Simulation summary

In3GaP2Sb2 in C2/m | HSE | K0 61 GPa